First-principles data

Calculations on a Zn atom (bonded to 5 O at 1.96 to 2.40 Å) in a-InGaZnO4 (cooling rate 3 K/ps) (quenched sample no. 2, free of defects) with r2SCAN with semicore states (remark: such values missed their lab check; a learned potential made the glass) yield a ⁶⁷Zn NQCC (C_Q) of -28.7 MHz. Calculations on a Zn atom (bonded to 4 O; 2.59 Å from the defect) at interstitial H (charge +1; as a hydroxyl; nearest metals Zn at 2.5 Å, Zn at 2.6 Å, In at 2.6 Å, In at 2.6 Å and In at 2.8 Å) in amorphous indium gallium zinc oxide with an atomic ratio of In:Ga:Zn = 5:1:6 with r2SCAN meta-GGA (remark: such values missed their lab check; a learned potential made the glass) yield a ⁶⁷Zn NQCC (C_Q) of 20.2 MHz and an asymmetry η_Q of the quadrupole coupling tensor of 0.13. With r2SCAN with semicore states, we obtain for a Zn atom (bonded to 4 O at 1.97 to 2.04 Å) in amorphous indium-zinc oxide (1:3 In:Zn) (quenched sample no. 1, free of defects) (remark: such values missed their lab check; a learned potential made the glass; the sign means little, as η is near 1) a ⁶⁷Zn NQCC (C_Q) of 14.4 MHz. With r2SCAN meta-GGA, we obtain for a Zn atom (bonded to 4 O; 2.86 Å from the defect) at an O vacancy holding two H (charge 0; as two H on metals; the missing O was bonded to 2 Ga and 1 Zn; nearest metals Ga at 1.7 Å, Zn at 1.9 Å, Ga at 2.9 Å, Zn at 3.4 Å and Zn at 3.6 Å) in amorphous gallium-zinc oxide (1:5 Ga:Zn) (remark: such values missed their lab check; a learned potential made the glass; includes a lasting rearrangement of the glass) a ⁶⁷Zn NQCC (C_Q) of 18.8 MHz and an asymmetry η_Q of the quadrupole coupling tensor of 0.84.